At the PET-OMat-S (machine-learned potential) level, the scandium vanadium phosphide Sc₃VP₄ (P3m1) shows an elastic modulus C44 of 90.40 GPa, a Voigt-Reuss-Hill Poisson ratio ν_VRH of 0.243, a polycrystalline P-wave velocity of 7.144 km/s, a transverse acoustic velocity vT in polycrystalline form of 4.162 km/s and a Debye characteristic temperature from elastic data of 528.9 K.
At the DFT (PBEsol) level, AuGeTe₄ (C2/m) (-1.2% isotropic strain within the (010) plane) shows a longest Te–X distance (X = first-shell neighbor) of 3.218 angstrom and a strain component in the direction normal to (010) of 1.292 %.